First-principles data

When thallium tetrathiophosphate (Tl3PS4) (R3m) is calculated with r2SCAN+rVV10, the calculated minimum direct band gap is 1.74 eV. Measurements on Tl3PS4 (Pnma) find a band gap of 2.0 eV (from S K emission and absorption edges, error 0.2 eV, X-ray emission and absorption).
We ran DFT-r2SCAN on TaCoSb (F-43m) and found that its volume is 17 Å³/atom.
We ran vdW-DF-cx on aurous bromide (AuBr) (Cmme) and found that its mass density is 8.37 g/cc and its energy relative to competing phases is 44 meV/atom. In the lab, AuBr (tetragonal) shows a density of 8.2 g/cm³ (298 K).
When Th2InH4 (I4/mcm) is calculated with DFT-r2SCAN, the net magnetic moment μ is 0.0 μB/atom.